Computed values

| Crystal | Symmetry | System | Method | Remark | E$_f$ [eV atom⁻¹] | observed |
|---|---|---|---|---|---|---|
| Mg2Ga2S5 | - | sheet | r²SCAN+D3(BJ) | - | -1.27 | - |
| NbVMoAl | Ama2 | - | PBEsol | - | -0.16 | - |
| anti-NiAs-type NbN | - | - | WC | doubtful: it includes the strain energy of another functional's geometry | -1.33 | NbN (phase not stated): formation enthalpy = -236.4 kJ/mol, or -1.225 eV/atom (298.15 K) |
| trigonal Y$_2$H$_2$ClI$_3$ | P3m1 | - | r²SCAN+D3(BJ) | - | -1.71 | - |
| trigonal ZnPd$_3$Cu$_2$ | P-3m1 | - | PBEsol | - | -0.32 | - |
| WC-type TaC | P-6m2 | - | MACE-MPA-0 (machine-learned potential) | - | -0.27 | TaC (Fm-3m): formation enthalpy = -143.6 kJ/mol (298 K) |
| tetragonal Ti$_2$Co$_4$CuRh | P4/mmm | superlattice period 2 + 2 | LDA | - | -0.37 | - |
| tetragonal Ta$_2$MoWN$_2$ | P4mm | superlattice period 1 + 1 | MS2 | doubtful: it includes the strain energy of another functional's geometry | -0.78 | - |
| cubic ScNi$_4$Zn | F-43m | - | HSE06 | doubtful: it includes the strain energy of another functional's geometry | -0.35 | - |
| NbCoNi4 | F-43m | - | MS-B86bl | doubtful: it includes the strain energy of another functional's geometry | -0.20 | - |
| tetragonal TaTiSi | P4/mbm | superlattice period 1 + 1 | r2SCAN | - | -0.70 | - |
| Cu2TlInSe4 | I-4 | 1 + 1 superlattice | r²SCAN+D3(BJ) | doubtful: it includes the strain energy of another functional's geometry | -0.41 | - |
| rhombohedral SrNi$_2$Ge | R-3m | - | TPSS | doubtful: it includes the strain energy of another functional's geometry | -0.38 | - |
| tetragonal HfBi$_2$ | P4/nmm | - | rSCAN | doubtful: it includes the strain energy of another functional's geometry | -0.08 | - |
| tetragonal BaSr$_2$SnO | P4/mmm | - | WC | doubtful: it includes the strain energy of another functional's geometry | -1.51 | - |
| monoclinic MoNi$_3$Cu$_2$Pd$_2$ | Pm | superlattice period 2 + 2 | PET-OMat-S (machine-learned potential) | - | 0.07 | - |